DFT results

With CCSD(T)//ωB97X-D3(BJ), we obtain for the dissociative (e,2e) reaction of gas-phase CoOF$_{2}$ leading to neutral CoF$_{2}$ and the O⁺ ion (remark: not checked against measurements; a large triples correction) a 0 K thermochemical threshold energy of 15.54 eV.

Calculations on the gas-phase dissociative ionization e⁻ + SiMe2(NH2) → SiMe2⁺ + NH2 + 2 e⁻ with CCSD(T)//ωB97X-D3(BJ) (remark: not checked against measurements) yield a 0 K thermochemical threshold energy of 11.24 eV.

With PBE0-D3(BJ)//ωB97X-D3(BJ), we obtain for the gas-phase dissociative electron attachment e⁻ + GeMeF3 → GeF3⁻ + CH3 (remark: not checked against measurements) a 0 K thermochemical threshold energy of -0.08 eV.

With ωB97M-V//ωB97X-D3(BJ), we obtain for the formation of the SiBr$_{2}$I⁺/F⁻ ion pair in electron collisions with free SiFBr$_{2}$I molecules (remark: not checked against measurements) a 0 K thermochemical threshold energy of 10.43 eV.